First-principles data

Crystal	Symmetry	Method	Compression modulus [GPa]
Ba3HgSnSe2S2F4	C2221	r2SCAN	31
tetragonal NdFeSi	P4/nmm, #129	r²SCAN+rVV10	82